DFT results

crystal  space group  system  theory  average outward displacement of the defect's nearest neighbors [Å]  displacement d_max of the most displaced host atom [Å]
ordered GaP0.2As0.8  #8  neutral vacant gallium site (site 2 of 5), supercell size: 30 atoms  r2SCAN meta-GGA  -0.231  0.238
In3AsSb2  #119  neutral vacant arsenic site, supercell size: 30 atoms  GGA-PBEsol  -0.279  0.312